the interface between YGe and germanium(111) was studied in r2SCAN with HSE06 band edges, where its electron barrier equals 0.47 eV and its hole barrier equals 0.18 eV. Si→Sn substitution at the CoSi2(110)/Si(110) junction interface (1.59×10¹⁴/cm²) was studied in HSE06 (remark: an idealized interface; the same calculation in r2SCAN failed its lab check), where its electron barrier equals 0.41 eV and its hole barrier equals 0.74 eV.